1. ZnNiO₂ (P4̄m2, #115): AM05 (remark: not the ground state) net magnetic moment 0.00 μB per atom
2. CuAu-ordered Ga2PAs (P-4m2): HSE03 calculated band gap 1.75 eV [experiment: GaP0.5As0.5 (alloy, F-43m): band gap = 2.05 eV]